Task: estimate the MS-B86bl result for a (100) film of Na3CrO4 (about 10 Å thick (on the ordered crystal's own axes)).
Answer: density of states within about 0.2 eV of the Fermi energy 0.375 states/eV per atom, spin polarization P close to the Fermi level 96.30 % and largest local spin magnetic moment μ_spin 1.265 μB

Task: estimate the r2SCAN meta-GGA result for tetragonal intermetallic TiPt in P4/mmm, #123.
Answer: lattice parameter along the a axis 2.807 angstrom, c-axis lattice parameter 3.873 angstrom, ρ 13.22 g/cm³, ⟨dNN⟩ 2.773 angstrom and shortest interatomic distance 2.773 angstrom

Task: estimate the r2SCAN meta-GGA result for La incorporated on the Sr sublattice (LaSr) in cubic perovskite strontium ferrate(IV) in Pm3̄m, #221 (1 in every 7 substituted).
Answer: lattice parameter along the a axis 3.838 angstrom, mean dopant-site bond length (CN = 12) 2.675 angstrom and relative change in volume per atom 0.787 %

Task: estimate the HSE06 hybrid DFT result for a (112̄0)-oriented surface of rhombohedral V₆WO₁₂ (vanadium tungsten oxide) in R3̄, #148 (8.9 Å slab).
Answer: calculated E_gap 1.72 eV

Q: What does HSE06 hybrid DFT give for a (112̄0)-oriented surface of rhombohedral TaMoN (tantalum molybdenum nitride) in R3m, #160 (5.9 Å slab)?
A: The electron work function is 3.17 eV.

Q: What does DFT (PBEsol) give for the (110) surface of MgPtAs in F-43m (12.8 Å film)?
A: The specific surface energy is 0.96 J/m^2.

Q: What does rev-vdW-DF2 give for a (110) surface slab of intermetallic Ti₃WIr₂ (~9 Å thick ({110} of the parent cubic lattice))?
A: The electron work function is 4.64 eV.

Task: estimate the r2SCAN+SOC result for Sn incorporated on the Mg sublattice (SnMg) in tetragonal intermetallic Mg₂WPd₉ in P4/mmm, #123 (1 in every 8 substituted) (remark: doubtful: it includes the strain energy of another functional's geometry).
Answer: substitution energy E_sub -0.19 eV

Task: estimate the DFT (PBEsol) result for a (010)-oriented surface of orthorhombic ScAgSnS₃ (scandium silver tin sulfide) in Cmcm, #63 (13.7 Å slab).
Answer: specific surface energy 0.20 J/m^2

Task: estimate the HSE06 hybrid DFT result for tetragonal BaMnRhP₂ (barium manganese rhodium phosphide) in I4̄m2, #119.
Answer: density of states within about 0.4 eV of the Fermi energy 0.352 states/eV per atom

Q: What does HSE06 hybrid DFT give for cubic Ti₆Ga₂Se (titanium gallium selenide) in Fm3̄m, #225?
A: The V/N is 17.6 Å³ per atom.

Q: What does r2SCAN meta-GGA give for a neutral Mo-site vacancy (VMo) (site 3 of 4) in orthorhombic Mo₅Cr₃N₈ (molybdenum chromium nitride) in Pmm2, #25 (32-atom simulation cell, with respect to the elemental phases) (remark: doubtful: the cells may be in different spin or electronic states, so their differences needn't come from the stated change)?
A: The defect formation enthalpy ΔHf is 1.14 eV.

Task: estimate the r2SCAN meta-GGA result for monoclinic intermetallic Pd₂Cu₅ in C2/m, #12.
Answer: V/N 12.6 Å³ per atom

Task: estimate the HSE06 hybrid DFT result for a (010)-oriented surface of monoclinic Ba₂Cu₂BiS₅ (barium copper bismuth sulfide) in C2/m, #12 (6.0 Å slab).
Answer: calculated E_gap 0.00 eV

Task: estimate the DFT-LDA result for As substituting for Se (next to 2 Pt and 1 Zr) in HfZr2PtSe8 in P2/m (1 in 16) (remark: doubtful).
Answer: net spin magnetic moment per cell 0.245 μB and largest local spin magnetic moment μ_spin 0.091 μB

Task: estimate the r2SCAN meta-GGA result for an orthorhombic In₃AsS₂(010) slab in Immm, #71 (11.1 Å slab).
Answer: calculated E_gap 0.00 eV